{"formula": "polar o-phase (Pca21) Hf0.5Zr0.5O2 (111) film with 5 layers of metal ions and vacuum on both sides", "case": "polar axis: c, ordering: alternate Hf and Zr planes, adsorbates per 45 Å²: 2 OH⁻ on positive face, 2 H⁺ on negative face", "xc": "r²SCAN+rVV10", "remark": "not checked against measurements; sensitive to the arrangement of H; the k-mesh can miss a band edge", "electron affinity E_vac − EC on the side with positive bound polarization charge [eV]": 1.41}